First-principles data

At the DFT (PBEsol) level, bismuth scandate (BiScO3) (space group Pnma) shows a calculated bandgap of 2.82 eV.